Relaxed structures from a DFT study of the reaction O-H* + VCp2 → O-V(C5H5)* + CpH (first ligand exchange) on α-cristobalite SiO2(101) with 4.9 single silanols per nm²

They can include metastable forms and reference structures, such as a clean host or a free molecule. Learned potentials proposed many of the starting structures, and made any amorphous part.

A slab (C5H20O64Si32V, net moment 3 μB), relaxed in r2SCAN+rVV10 with the first 40 atoms held:
122
Lattice="12.8567 0 0 -2.0524 12.6918 0 0 0 27.5" pbc="T T F"
H 7.08 2.814 6
H 3.353 5.987 6
H -0.375 9.16 6
H 8.755 12.333 6
H 1.73 0.184 6.474
H 10.859 3.357 6.474
H 7.132 6.53 6.474
H 3.405 9.703 6.474
O 5.86 1.102 7.332
O 2.133 4.275 7.332
O 11.262 7.448 7.332
O 7.535 10.621 7.332
Si 6.589 2.542 7.355
Si 2.862 5.715 7.355
Si -0.866 8.888 7.355
Si 8.264 12.061 7.355
Si 2.254 0.295 7.843
O 9.267 0.518 7.773
Si 11.383 3.467 7.843
O 5.539 3.691 7.773
Si 7.656 6.64 7.843
O 1.812 6.864 7.773
Si 3.929 9.813 7.843
O 10.941 10.037 7.773
O 0 2.816 7.898
O 9.129 5.989 7.898
O 5.402 9.162 7.898
O 1.675 12.335 7.898
Si 5.232 0.017 8.345
O 2.383 1.84 8.29
Si 1.505 3.19 8.345
O 11.512 5.013 8.29
Si 10.634 6.363 8.345
O 7.785 8.186 8.29
Si 6.907 9.536 8.345
O 4.058 11.358 8.29
O 7.806 2.577 8.414
O 4.078 5.75 8.414
O 0.351 8.923 8.414
O 9.481 12.096 8.414
Si 1.653 8.068 8.849
Si 9.097 1.719 8.85
O 10.407 2.667 8.866
Si 5.375 4.889 8.856
O 6.68 5.845 8.863
O 2.954 9.022 8.865
Si 10.781 11.241 8.859
O -0.773 12.193 8.863
O 5.28 0.671 9.807
O 1.535 3.803 9.837
O 10.66 6.972 9.842
O 6.935 10.177 9.823
O 8.834 1.158 10.341
O 5.157 4.327 10.35
O 1.47 7.514 10.358
O 10.611 10.698 10.377
Si 4.563 0.475 11.23
O 5.506 8.483 11.229
O 1.703 11.75 11.2
O 0.024 2.202 11.286
Si 0.891 3.575 11.296
O 9.189 5.305 11.258
Si 9.994 6.71 11.285
Si 6.266 9.913 11.261
O 3.575 1.704 11.499
O -0.1 4.825 11.599
O 8.996 7.936 11.623
O 5.226 11.1 11.599
Si 9.339 1.315 11.869
Si 5.622 4.498 11.893
Si 1.95 7.759 11.883
Si 11.04 10.918 11.927
O 10.808 0.672 11.993
O 7.103 3.879 12.079
O 3.41 7.148 12.159
O 2.051 9.334 12.24
O -0.329 10.345 12.214
O 9.475 2.871 12.304
O 5.765 6.067 12.282
Si 1.226 10.714 12.343
O -1.742 12.474 12.35
O 5.727 0.434 12.353
Si 12.304 1.151 12.378
Si 8.637 4.253 12.369
O 11.143 6.696 12.428
Si 4.974 7.465 12.382
O 7.429 9.933 12.387
O 2.009 3.55 12.451
Si -0.325 5.933 12.75
Si 4.969 12.242 12.721
O 8.312 0.517 12.837
Si 3.347 2.666 12.814
O 0.886 7.001 12.843
Si 8.747 9.07 12.753
O 10.009 10.077 12.85
O 4.587 3.733 12.852
O 8.814 4.953 13.835
O 5.209 8.172 13.834
O 1.553 11.419 13.804
O 12.35 1.79 13.866
H -0.36 2.735 13.972
H 2.503 11.43 14.036
O 3.178 1.806 14.116
O 4.544 11.512 14.123
O -0.497 5.164 14.185
H 6.115 8.136 14.172
O 8.396 8.35 14.173
H 8.748 7.464 14.313
H 4.918 10.64 14.298
H 9.562 4.66 14.363
H 0.16 5.347 14.86
V 2.57 0.239 15.092
H 10.529 12.163 15.441
H -0.51 10.266 15.981
C -1.431 12.292 16.028
C -0.476 11.29 16.324
C 1.048 0.813 16.64
H 0.533 1.76 16.589
C 0.559 11.88 17.093
C 2.279 0.558 17.291
H 1.44 11.381 17.469
H 2.875 1.281 17.827

A slab (C5H20O64Si32V, net moment 3 μB), relaxed in r2SCAN+rVV10 with the first 40 atoms held:
122
Lattice="12.8567 0 0 -2.0524 12.6918 0 0 0 27.5" pbc="T T F"
H 7.08 2.814 6
H 3.353 5.987 6
H -0.375 9.16 6
H 8.755 12.333 6
H 1.73 0.184 6.474
H 10.859 3.357 6.474
H 7.132 6.53 6.474
H 3.405 9.703 6.474
O 5.86 1.102 7.332
O 2.133 4.275 7.332
O 11.262 7.448 7.332
O 7.535 10.621 7.332
Si 6.589 2.542 7.355
Si 2.862 5.715 7.355
Si -0.866 8.888 7.355
Si 8.264 12.061 7.355
Si 2.254 0.295 7.843
O 9.267 0.518 7.773
Si 11.383 3.467 7.843
O 5.539 3.691 7.773
Si 7.656 6.64 7.843
O 1.812 6.864 7.773
Si 3.929 9.813 7.843
O 10.941 10.037 7.773
O 0 2.816 7.898
O 9.129 5.989 7.898
O 5.402 9.162 7.898
O 1.675 12.335 7.898
Si 5.232 0.017 8.345
O 2.383 1.84 8.29
Si 1.505 3.19 8.345
O 11.512 5.013 8.29
Si 10.634 6.363 8.345
O 7.785 8.186 8.29
Si 6.907 9.536 8.345
O 4.058 11.358 8.29
O 7.806 2.577 8.414
O 4.078 5.75 8.414
O 0.351 8.923 8.414
O 9.481 12.096 8.414
Si 9.101 1.72 8.852
O 10.407 2.67 8.865
Si 5.376 4.89 8.86
O 6.679 5.847 8.862
Si 1.651 8.066 8.852
O 2.953 9.021 8.865
Si 10.782 11.241 8.856
O -0.773 12.194 8.863
O 5.273 0.668 9.809
O 1.531 3.822 9.828
O 10.645 6.996 9.829
O 6.925 10.174 9.826
O 8.87 1.151 10.347
O 5.18 4.33 10.361
O 1.453 7.51 10.357
O 10.615 10.695 10.373
Si 4.545 0.478 11.227
O -0.005 2.209 11.22
O 5.458 8.515 11.244
O 1.693 11.747 11.206
Si 0.853 3.591 11.271
O 9.155 5.358 11.254
Si 9.963 6.763 11.268
Si 6.238 9.935 11.26
O 3.548 1.703 11.485
O -0.137 4.836 11.576
O 8.969 7.996 11.592
O 5.215 11.144 11.578
Si 9.329 1.362 11.884
Si 5.601 4.522 11.917
Si 1.902 7.739 11.896
Si 11.032 10.934 11.921
O 10.801 0.747 12.105
O 7.087 3.938 12.172
O 3.37 7.148 12.173
O 2.012 9.318 12.248
O -0.346 10.364 12.246
O 9.451 2.925 12.268
O 5.719 6.094 12.295
Si 1.216 10.71 12.349
O -1.731 12.502 12.305
O 5.702 0.457 12.358
Si 12.328 1.185 12.362
O 1.969 3.554 12.429
Si 8.633 4.314 12.39
O 11.118 6.774 12.401
Si 4.927 7.49 12.394
O 7.393 9.964 12.395
Si -0.398 5.93 12.74
Si 8.722 9.109 12.745
Si 4.955 12.273 12.711
O 8.286 0.562 12.836
Si 3.305 2.675 12.788
O 4.55 3.734 12.848
O 0.837 6.975 12.843
O 9.977 10.129 12.847
O 12.481 1.914 13.815
O 5.164 8.203 13.844
O 1.578 11.418 13.806
O 8.883 4.998 13.851
H 2.536 11.42 14.015
O 3.086 1.802 14.084
O -0.719 5.176 14.148
O 4.535 11.525 14.107
H -0.393 4.273 14.238
H 9.791 4.949 14.181
H 6.066 8.153 14.188
O 8.387 8.377 14.16
H 0.453 1.745 14.287
H 8.741 7.492 14.301
H 4.912 10.653 14.274
V 2.591 0.207 15.073
H 10.521 12.123 15.351
H -0.521 10.23 15.896
C -1.444 12.255 15.946
C -0.496 11.249 16.254
C 1.02 0.77 16.587
H 0.488 1.71 16.585
C 0.515 11.827 17.061
C 2.235 0.503 17.265
H 1.385 11.321 17.452
H 2.813 1.218 17.832

A slab (C5H20O64Si32V, net moment 3 μB), relaxed in r2SCAN+rVV10 with the first 40 atoms held:
122
Lattice="12.8567 0 0 -2.0524 12.6918 0 0 0 27.5" pbc="T T F"
H 7.08 2.814 6
H 3.353 5.987 6
H -0.375 9.16 6
H 8.755 12.333 6
H 1.73 0.184 6.474
H 10.859 3.357 6.474
H 7.132 6.53 6.474
H 3.405 9.703 6.474
O 5.86 1.102 7.332
O 2.133 4.275 7.332
O 11.262 7.448 7.332
O 7.535 10.621 7.332
Si 6.589 2.542 7.355
Si 2.862 5.715 7.355
Si -0.866 8.888 7.355
Si 8.264 12.061 7.355
Si 2.254 0.295 7.843
O 9.267 0.518 7.773
Si 11.383 3.467 7.843
O 5.539 3.691 7.773
Si 7.656 6.64 7.843
O 1.812 6.864 7.773
Si 3.929 9.813 7.843
O 10.941 10.037 7.773
O 0 2.816 7.898
O 9.129 5.989 7.898
O 5.402 9.162 7.898
O 1.675 12.335 7.898
Si 5.232 0.017 8.345
O 2.383 1.84 8.29
Si 1.505 3.19 8.345
O 11.512 5.013 8.29
Si 10.634 6.363 8.345
O 7.785 8.186 8.29
Si 6.907 9.536 8.345
O 4.058 11.358 8.29
O 7.806 2.577 8.414
O 4.078 5.75 8.414
O 0.351 8.923 8.414
O 9.481 12.096 8.414
Si 9.102 1.72 8.853
O 10.406 2.672 8.864
Si 5.376 4.889 8.861
O 6.679 5.847 8.862
Si 1.651 8.065 8.851
O 2.953 9.021 8.865
Si 10.782 11.24 8.855
O -0.773 12.194 8.863
O 5.27 0.669 9.809
O 1.527 3.832 9.822
O 10.643 6.998 9.828
O 6.921 10.173 9.826
O 8.89 1.151 10.352
O 5.176 4.329 10.362
O 1.452 7.508 10.356
O 10.615 10.689 10.37
Si 4.539 0.481 11.226
O -0.007 2.216 11.209
O 1.687 11.751 11.206
Si 0.843 3.603 11.261
O 9.136 5.373 11.252
Si 9.953 6.773 11.264
O 5.447 8.523 11.251
Si 6.232 9.941 11.262
O 3.541 1.706 11.485
O -0.151 4.844 11.568
O 8.964 8.011 11.584
O 5.213 11.155 11.575
Si 9.332 1.376 11.893
Si 5.591 4.523 11.92
Si 1.895 7.74 11.896
Si 11.029 10.938 11.918
O 10.804 0.775 12.152
O 7.077 3.943 12.179
O 3.363 7.15 12.18
O 2.006 9.32 12.242
O -0.351 10.367 12.25
O 9.444 2.943 12.265
O 5.709 6.096 12.292
Si 1.212 10.712 12.348
O -1.731 12.508 12.283
O 5.695 0.463 12.359
Si 12.342 1.198 12.366
O 1.961 3.571 12.417
Si 8.622 4.328 12.391
O 11.106 6.781 12.4
Si 4.919 7.494 12.398
O 7.386 9.972 12.397
Si -0.41 5.934 12.736
Si 8.717 9.118 12.742
Si 4.953 12.284 12.709
O 8.281 0.576 12.835
Si 3.288 2.682 12.782
O 0.826 6.977 12.839
O 9.97 10.139 12.845
O 4.539 3.734 12.85
O -0.31 1.924 13.814
O 1.583 11.417 13.805
O 8.875 5.013 13.85
O 5.16 8.201 13.851
H 2.54 11.409 14.014
O 3.029 1.815 14.077
O -0.732 5.178 14.141
O 4.533 11.536 14.105
H 0.589 1.869 14.175
H -0.41 4.274 14.233
H 9.783 4.963 14.18
H 6.063 8.15 14.192
O 8.384 8.379 14.155
H 8.741 7.495 14.293
H 4.924 10.672 14.284
V 2.616 0.2 15.09
H 10.539 12.221 15.406
H -0.57 10.242 15.875
C -1.414 12.3 15.992
C -0.499 11.251 16.255
C 1.107 0.781 16.652
H 0.619 1.744 16.665
C 0.55 11.771 17.053
C 2.325 0.453 17.297
H 1.408 11.224 17.414
H 2.942 1.132 17.868

A slab (C5H20O64Si32V, net moment 3 μB), relaxed in r2SCAN+rVV10 with the first 40 atoms held:
122
Lattice="12.8567 0 0 -2.0524 12.6918 0 0 0 27.5" pbc="T T F"
H 7.08 2.814 6
H 3.353 5.987 6
H -0.375 9.16 6
H 8.755 12.333 6
H 1.73 0.184 6.474
H 10.859 3.357 6.474
H 7.132 6.53 6.474
H 3.405 9.703 6.474
O 5.86 1.102 7.332
O 2.133 4.275 7.332
O 11.262 7.448 7.332
O 7.535 10.621 7.332
Si 6.589 2.542 7.355
Si 2.862 5.715 7.355
Si -0.866 8.888 7.355
Si 8.264 12.061 7.355
Si 2.254 0.294 7.843
O 9.266 0.518 7.774
Si 11.383 3.467 7.843
O 5.539 3.691 7.774
Si 7.656 6.64 7.843
O 1.812 6.864 7.774
Si 3.929 9.813 7.843
O 10.942 10.037 7.774
O 0 2.816 7.898
O 9.129 5.989 7.898
O 5.402 9.162 7.898
O 1.675 12.335 7.898
Si 5.232 0.017 8.345
O 2.383 1.84 8.29
Si 1.505 3.19 8.345
O 11.512 5.013 8.29
Si 10.634 6.363 8.345
O 7.785 8.186 8.29
Si 6.907 9.536 8.345
O 4.058 11.358 8.29
O 7.806 2.577 8.414
O 4.078 5.75 8.414
O 0.351 8.923 8.414
O 9.48 12.096 8.414
Si 9.105 1.72 8.851
O 10.407 2.676 8.865
Si 5.376 4.889 8.854
O 6.678 5.847 8.864
Si 1.652 8.067 8.858
O 2.956 9.019 8.862
Si 10.78 11.238 8.854
O -0.778 12.196 8.862
O 5.273 0.68 9.808
O 1.52 3.826 9.829
O 10.646 7.003 9.825
O 6.905 10.173 9.83
O 5.182 4.298 10.345
O 8.921 1.147 10.354
O 1.47 7.516 10.367
O 10.583 10.664 10.351
O 1.707 11.702 11.144
Si 4.537 0.422 11.214
O 9.147 5.378 11.246
O 0.014 2.213 11.255
Si 0.84 3.608 11.272
Si 9.958 6.782 11.261
O 5.45 8.533 11.284
Si 6.238 9.946 11.277
O 3.527 1.644 11.512
O -0.143 4.847 11.598
O 8.956 8.008 11.585
O 5.223 11.163 11.614
Si 9.381 1.385 11.888
Si 5.626 4.511 11.889
Si 1.911 7.768 11.91
Si 11.067 10.893 11.883
O -0.322 10.295 12.136
O 10.838 0.77 12.182
O 9.489 2.953 12.246
O 7.105 3.925 12.161
O 5.725 6.081 12.24
O 3.371 7.141 12.204
O -1.691 12.467 12.233
O 2.034 9.33 12.277
O 5.697 0.465 12.353
Si 12.392 1.149 12.388
O 1.99 3.59 12.413
Si 8.648 4.325 12.381
O 11.109 6.792 12.398
Si 4.931 7.474 12.408
O 7.404 9.989 12.401
Si 1.223 10.741 12.387
Si 3.312 2.702 12.721
Si -0.403 5.96 12.747
Si 8.733 9.126 12.738
Si 4.973 12.332 12.697
O 8.307 0.608 12.831
O 4.575 3.712 12.828
O 0.84 6.987 12.848
O 10.002 10.12 12.834
O 1.557 11.509 13.738
O 8.888 4.997 13.847
O -0.213 1.805 13.859
O 5.21 8.098 13.885
H 3.25 0.932 14.081
O 3.008 1.875 14.089
H 0.7 1.756 14.177
H 9.798 4.96 14.173
O -0.745 5.231 14.164
H 6.137 8.107 14.162
O 8.379 8.397 14.154
O 4.633 11.642 14.17
H -0.328 4.382 14.344
H 8.777 7.538 14.326
H 5.345 11.126 14.566
V 2.789 10.878 15.149
H 2.87 7.957 15.464
C 2.777 8.846 16.07
H 0.573 9.208 16.112
C 1.566 9.505 16.416
H 4.898 9.302 16.578
C 3.854 9.568 16.651
C 1.9 10.651 17.183
C 3.315 10.686 17.334
H 1.203 11.374 17.58
H 3.875 11.436 17.873

A slab (C5H20O64Si32V, net moment 3 μB), relaxed in r2SCAN+rVV10 with the first 40 atoms held:
122
Lattice="12.8567 0 0 -2.0524 12.6918 0 0 0 27.5" pbc="T T F"
H 7.08 2.814 6
H 3.353 5.987 6
H -0.375 9.16 6
H 8.755 12.333 6
H 1.73 0.184 6.474
H 10.859 3.357 6.474
H 7.132 6.53 6.474
H 3.405 9.703 6.474
O 5.86 1.102 7.332
O 2.133 4.275 7.332
O 11.262 7.448 7.332
O 7.535 10.621 7.332
Si 6.589 2.542 7.355
Si 2.862 5.715 7.355
Si -0.866 8.888 7.355
Si 8.264 12.061 7.355
Si 2.254 0.294 7.843
O 9.266 0.518 7.774
Si 11.383 3.467 7.843
O 5.539 3.691 7.774
Si 7.656 6.64 7.843
O 1.812 6.864 7.774
Si 3.929 9.813 7.843
O 10.942 10.037 7.774
O 0 2.816 7.898
O 9.129 5.989 7.898
O 5.402 9.162 7.898
O 1.675 12.335 7.898
Si 5.232 0.017 8.345
O 2.383 1.84 8.29
Si 1.505 3.19 8.345
O 11.512 5.013 8.29
Si 10.634 6.363 8.345
O 7.785 8.186 8.29
Si 6.907 9.536 8.345
O 4.058 11.358 8.29
O 7.806 2.577 8.414
O 4.078 5.75 8.414
O 0.351 8.923 8.414
O 9.48 12.096 8.414
Si 9.105 1.723 8.847
Si 5.373 4.89 8.847
O 10.409 2.675 8.865
O 6.681 5.841 8.867
Si 1.652 8.065 8.852
O 2.954 9.02 8.864
Si 10.781 11.239 8.855
O -0.774 12.194 8.864
O 5.276 0.672 9.811
O 1.539 3.823 9.829
O 10.669 6.967 9.841
O 6.895 10.166 9.837
O 8.908 1.161 10.346
O 5.138 4.293 10.329
O 1.462 7.492 10.348
O 10.598 10.679 10.361
Si 4.621 0.372 11.246
O 0.115 2.141 11.246
O 1.807 11.636 11.184
Si 0.898 3.56 11.282
O 9.232 5.321 11.308
Si 10.047 6.724 11.307
O 5.577 8.44 11.303
Si 6.296 9.889 11.312
O 3.567 1.545 11.596
O -0.119 4.757 11.644
O 9.042 7.941 11.642
O 5.243 11.042 11.729
Si 5.663 4.452 11.847
Si 9.405 1.336 11.873
Si 1.981 7.68 11.872
Si -1.752 10.869 11.89
O 7.136 3.801 11.991
O 10.882 0.723 12.072
O 3.447 7.039 12.06
O -0.272 10.262 12.095
O 9.51 2.888 12.331
O 5.807 5.999 12.267
O 2.11 9.243 12.264
Si 1.278 10.619 12.336
O -1.644 12.43 12.298
O 5.781 0.396 12.362
Si 12.415 1.108 12.367
O 2.066 3.546 12.402
Si 8.644 4.253 12.363
O 11.209 6.718 12.426
Si 4.986 7.389 12.393
O 7.501 9.942 12.389
O 8.376 0.533 12.814
Si 3.374 2.662 12.75
O 4.659 3.644 12.831
Si -0.303 5.888 12.798
O 0.938 6.92 12.836
Si 8.809 9.076 12.773
Si 5.036 12.231 12.813
O 10.082 10.072 12.853
O 12.536 1.804 13.84
O 8.745 4.979 13.82
O 1.498 11.346 13.787
O 5.103 7.992 13.89
H 3.277 0.971 14.193
H 0.57 1.861 14.208
O 3.094 1.92 14.175
H 5.982 8.209 14.219
O 8.475 8.38 14.204
H 2.382 11.234 14.162
H 12.154 4.281 14.282
O -0.422 5.201 14.257
O 4.773 11.72 14.316
H 6.733 2.79 14.362
H 8.861 7.514 14.367
H 8.441 4.489 14.59
H 9.203 2.154 15.288
C 6.982 2.45 15.358
V 7.03 0.275 15.7
C 8.277 2.108 15.845
H 4.972 2.307 16.307
C 6.041 2.169 16.385
C 8.128 1.621 17.171
C 6.751 1.658 17.501
H 8.926 1.268 17.806
H 6.315 1.338 18.435
